1. Bi1 Ge1 Sb1 Te4, nanosheet, bilayer, 180° twist, Te above subsurface Te: rev-vdW-DF2 (remark: doubtful: the gap is so narrow that the bands may be crossed or inverted) theoretical E_g^dir 0.056 eV
2. ordered InTe0.5Se0.5, nanosheet, bilayer, parallel stacking, Se over Te: DFT (PBE) (remark: doubtful) electron affinity χ 4.14 eV